DFT results

ordered Ge2.5Si2.5C in P1, #1, neutral V_Ge (site 1 of 5), 48-atom supercell, elemental reference states | DFT (r2SCAN) | defect formation energy 0.29 eV
Rb3NbSeSTe2 in Cm, #8 | DFT-PBEsol | ⟨ε_∞⟩ 4.636 | directionally averaged long-wavelength refractive index 2.153